Computed values

Crystal & Symmetry & Case & Theory & Remark & Result \\
\hline
cubic Si & #227 & interstitial Na at the intrinsic stacking fault on (111), q = +1 & HSE06 on r2SCAN geometries (VASP) & not checked against measurements & segregation energy for the most stable site in the planar fault, with negative values meaning binding -0.713 eV \\
low-density amorphous SiO$_{2}$ network & - & one HF molecule, closest guest–host pair H···O at 1.93 Å, in one cell's bottleneck, bounded by a ring of 11 Si plus 11 O and centred 2.77 Å from the nearest atom of the glass without the guest & PBE0-D3(BJ) on r2SCAN+rVV10 geometries & not checked against measurements; the glass is a bond-switching model; one of the path's saddles is unconfirmed, so the barrier may be too low; a lower path may be missing & activation energy for permeation, from the gas phase to the top of the easiest path through the glass -0.20 eV; bottleneck energy of the easiest diffusion path through the glass, relative to the most stable site 0.21 eV \\
monoclinic ordered Hf$_{0.5}$Zr$_{0.5}$O$_{2}$ & #7 & S$_\text{O}$, polar orthorhombic phase, Hf and Zr in alternate (001) planes, charge 0, on the O site with 2 Hf at 2.04 to 2.14 Å and 1 Zr at 2.17 Å, atom: Zr with 6 O at 2.03 to 2.34 Å and 1 S at 2.50 Å, 2.5 Å from the defect & r2SCAN ΔSCF & such values missed their lab check, which had only other elements & Zr 3d core-level shift (CLS) referenced to the ideal bulk crystal -0.38 eV; initial-state term of ΔE$_{B}$(Zr 3d) (defective minus perfect crystal) -0.23 eV; ΔE$_{B}$(Zr 3d) due to final-state effects (vs. the pristine host) -0.15 eV \\
rock-salt TiN & #225 & titanium-vacancy-assisted migration of titanium-site silver, path: the lowest for long-range travel & RPBE & a rival form or path lies close; not checked against measurements & migration volume (positive if pressure raises the barrier) 6.1 Å³; strain derivative of the migration barrier for biaxial strain in the (001) plane (tensile positive), minimum over orientations -159 meV/%; highest slope of migration energy vs. tensile biaxial strain in the (001) plane among hop orientations -150 meV/%; minimum strain derivative of the migration barrier over orientations, uniaxial stress along [100] (tensile strain positive) -65 meV/%; largest (most positive) strain coefficient of the migration energy among orientations, under uniaxial tension along [100] -57 meV/% \\
Σ3 (22-1)/(001) asymmetric tilt boundary about [1-10] in CsCl-type RuAl & - & - & PBEsol + Landauer transport & the same calculation in r2SCAN missed its lab check on pure metals' clean boundaries & specific resistance 1.62 fΩ m²; average electron reflection coefficient, incident from the (22-1) grain 69.5 %; average electron reflection coefficient, incident from the (001) grain 66.9 %; Landauer conductance per unit cross-sectional area 0.4211 ×10¹⁵ S/m² \\
adsorbed Al(C$_{2}$H$_{5}$)$_{2}$Cl on Al/Sc-terminated Al$_{3}$Sc(111) & - & - & optB88-vdW//rev-vdW-DF2 & the same calculation in rev-vdW-DF2 missed its lab check & E$_{ads}$ (negative if bound) -1.77 eV; E$_{form}$ using solid Al and CH$_{4}$, HCl and H$_{2}$ gases as references -0.27 eV \\
proton dissociation step [Co(C$_{2}$H$_{3}$N$_{3}$)(H$_{2}$O)$_{5}$]^3+ <=> [Co(C$_{2}$H$_{3}$N$_{3}$)(OH)(H$_{2}$O)$_{4}$]^2+ + H^+ in water & - & ligand, in any protonation state: 1,2,4-triazole & PBE0-D3(BJ)/SMD//B3LYP-D4 with 12 explicit outer waters & the same calculation in ωB97M-V/SMD missed its lab check; the method's mean absolute error on like measurements is 2.2 log units & acid dissociation exponent at 25 °C 1.7 \\
Mo(110) with one Mo atom 2.1 Å below the surface replaced by Cl & - & - & rev-vdW-DF2 & - & h_Cl above the clean-surface top atomic plane -1.76 angstrom; off-centre displacement of the chlorine atom 0.37 angstrom; shortest d(Cl–Mo) 2.36 angstrom; Cl Bader charge -0.73 e; largest atomic displacement in the host lattice 0.15 angstrom \\
gaseous ZrCl4(OH2) & - & - & PBE0-D3(BJ) & - & magnitude of the dipole moment 4.37 D; HOMO eigenvalue -9.07 eV; calculated HOMO–LUMO gap 6.61 eV; zero-point vibrational energy (ZPVE) 78.6 kJ/mol; standard molar entropy S°_m(298 K) 432 J/(mol K); harmonic IR peak position of the most intense band 432 cm-1 \\
bixbyite In2O3 & Ia-3 & Ge on In's site, S6-symmetric In site, charge +1, no free-carrier scattering, 1e20 defects/cm³, 300 K, relaxation-time approximation & HSE06 (partly with r2SCAN force constants) + T-matrix and Boltzmann transport & the same calculation in r2SCAN missed its lab check on dopants that give free carriers; the defect's scattering is probably a little low & phonon frequency f_50 at 50% of the accumulated κ$_{ph}$ 1.5 THz; phonon mean free path Λ corresponding to a normalized cumulative thermal conductivity of 50% 120 nm \\
gaseous AlMe(NEtMe) & - & name: (ethylmethylamido)(methyl)aluminium & ωB97M-V without VV10//ωB97X-D3(BJ) & not checked against measurements & static isotropic electronic polarizability α$_{iso}$ 15.0 Å³ \\
P42/nmc tetragonal ZrO$_{2}$, Ca on 3.12% of cation sites, compensating O vacancies on 1.56% of O sites & - & Zr$_{31}$CaO$_{63}$ SQS supercell, one configuration, matched to the polar phase's (001) plane at +1% biaxial strain, own lowest-energy orientation & r2SCAN+rVV10 & - & ECN(Ca) 6.5; mean interatomic distance from Ca to its bonded neighbors 2.339 angstrom; ECN(Zr) 6.2; mean interatomic distance from Zr to its bonded neighbors 2.143 angstrom; ECN(O) 3.1; mean interatomic distance from O to its bonded neighbors 2.147 angstrom \\
β-Si$_{3}$N$_{4}$ & - & Ge$_\text{Si}$, defect charge -2, off-center Ge resembling an interstitial next to a vacancy, scattering by free carriers excluded, 1e20 defects per cm³, mean over crystal directions & PBEsol (partly with r2SCAN force constants) + T-matrix and Boltzmann transport & the same calculation in r2SCAN missed its lab check on dopants that give free carriers; the defect's scattering is probably a little low; may not be converged in the phonon mesh; this method makes the pure crystal's conductivity far too high & κ$_{L}$ (300 K, defect IFC perturbation only) 82.3 W m⁻¹ K⁻¹ \\
Cl at the Σ7 (321) symmetric tilt boundary with a [-111] tilt axis in fcc copper & - & 1.05 at/nm² of solute & RPBE & the same calculation in r2SCAN missed its lab check & lowest segregation energy E$_{seg}$,min with respect to the most stable solute site in bulk Cu (negative if bound) -0.85 eV \\
amorphous In-Ga-Zn-O (In:Ga:Zn = 1:2:1) & - & Ga atom (bonded to 5 O; to 4 O without the defect; 3.26 Å from the defect) at an O vacancy (charge +2; the missing O was bonded to 3 Ga; nearest metals Ga at 2.5 Å, Ga at 2.7 Å, Ga at 3.3 Å, Zn at 3.3 Å and Zn at 3.4 Å) & r2SCAN & such values missed their lab check; a learned potential made the glass; includes a lasting rearrangement of the glass & C_Q(⁷¹Ga) 22.7 MHz; quadrupole asymmetry parameter η 0.15 \\
amorphous InGaZnO4 of low density (4.75 g/cm³) & - & O atom (neighbours Zn at 1.90 Å (which has 3 O), Ga at 1.94 Å (4 O), Zn at 1.98 Å (4 O), In at 2.48 Å (6 O)), defect-free, quenched sample 2 & LAK ΔSCF on r2SCAN geometries & not checked against measurements; a learned potential made the glass & O 1s core-level shift (CLS) from the mean O binding energy in the pristine film 0.48 eV \\
amorphous In-Ga-Zn oxide (In:Ga:Zn = 2:2:1) & - & In atom (bonded to 6 O; 2.84 Å from the defect) at interstitial H (charge -1; as a hydroxyl; nearest metals Ga at 2.4 Å, Zn at 2.6 Å, Zn at 2.6 Å, In at 2.8 Å and Ga at 2.9 Å) & r2SCAN & not checked against measurements; a learned potential made the glass; it may ionize in a larger cell; metals trap two of the electrons, and in HSE06 such forms are almost never as stable as charge +1; without the cell's charged background, about 0.2 eV higher per unit of positive charge; with the core hole its sign may differ & In 1s binding energy shift in the initial-state approximation, relative to the In mean in the pristine film -0.43 eV; initial-state In 1s core-level shift (CLS) from the same atom's binding energy in the pristine structure 0.12 eV \\
second intermediate in the aqueous cleavage of the Si-N bond of SiF3-N(SiH3)2 (a cluster model of silicon nitride) by water (helped by H2PO4⁻) & - & 3 further explicit waters, etchant at 1 mol/L, associative path; at this point: adduct & B3LYP-D4/C-PCM & - & Si–N_LG distance (LG: leaving group) 1.803 angstrom \\
clean tungsten (110) surface & - & reaction [C5H4N]* + HfCp(NMe2)3 → NMe2* + [C5H4N]Hf(C5H5)(NMe2)2* (HfCp(NMe2)3 = (cyclopentadienyl)tris(dimethylamido)hafnium) at a full inhibitor layer of pyridine (bound by pyridine → C5H4N* + ½ H2; 4.7 per nm²), surface cell area 1.48 nm² & r2SCAN+rVV10 & not checked against measurements; from a constrained structure, not a true saddle & transition-state energy relative to the separated reactants 5.21 eV; energy barrier with respect to the adsorbed state 5.92 eV \\
reaction GeF$_{4}$(PH$_{3}$)(g) → GeF$_{4}$(g) + PH$_{3}$(g) & - & - & PBE0-D3(BJ)//ωB97X-D3(BJ) & not checked against measurements & D_0 0.15 eV \\
gaseous Ga(OMe) & - & name: methoxogallium & B2GP-PLYP-D3(BJ)//ωB97X-D3(BJ) & not checked against measurements & vertical ionization potential 9.44 eV; ionization energy (adiabatic) 9.07 eV \\
uncovered (111) face of CoSi$_{2}$ with a terminal silicon–cobalt–silicon trilayer & - & surface Co atom (bonded to 7 Si, and to Ti of the adsorbate; 0.6 Å below the adsorbate-free surface's top heavy atom) beside intact adsorbed Ti(NMe2)4, 0.91 nm⁻² coverage & PBEsol ΔSCF on r2SCAN+rVV10 geometries & its lab check passed, but had no case like this; its calibration, in a metal, may not carry over & Co 2p3/2 BE (vs. E$_{F}$, one-point calibration to experiment) 778.41 eV \\
unsupported (101) nanosheet comprising 5 cationic layers of orthorhombic Pbcn-HfO$_{2}$ & - & 4.9 x 5.7 x 5.2 Å reference cell for hkl, uncovered surfaces & PBEsol on r2SCAN+rVV10 geometries & not checked against measurements & γ$_{surf}$ (mean of both faces) 1.65 J/m2; total energy relative to the bulk m-phase (P21/c) 973.0 meV per cation; bulk energy of the parent phase with respect to monoclinic P21/c bulk 133.1 meV per cation; size of the vacuum-level shift from one face to the other 0.00 eV \\
Cu_6 cluster on 1L-MoTe$_{2}$ & - & non-reacted adsorption configuration & rev-vdW-DF2 & the same calculation in r2SCAN+rVV10 missed its lab check & energy of the heaped or upright form less the flat-lying form -0.10 eV \\